Computed values

## Ga4ReMn3Si4 [I4mm]
DFT (LDA) results
remark: doubtful: it includes the strain energy of another functional's geometry
energy of mixing from ReGaSi and MnGaSi in the P4/nmm structure: 21.36 meV/atom